1. Rh2O3(II)-type Ga2O3, +2% uniaxial strain along [001], other dimensions held: r²SCAN+rVV10 calculated E_gap 3.07 eV; vs measured: unstrained Ga2O3 (C2/m): band gap 4.98 eV
2. Al2PSb (space group R3m), at 1 GPa: SOGGA11-X calculated E_gap 2.75 eV
3. Al4BAs5 (space group R3m): optB88-vdW calculated E_gap 0.30 eV
4. Rb2LiAlF6 (space group P-3m1, No. 164): HSE calculated E_gap 9.13 eV